DFT results

With PBE+D3(BJ), we obtain for HfO8Si2Ta in No. 12 ((100) in-plane biaxial strain of -0.75%) an atomic volume of 12.3 Å^3/atom.

With PBEsol, we obtain for Li4SrSe2I2 in P4/mmm (-2% uniaxial strain along [110]) an atomic volume of 27.2 Å^3/atom.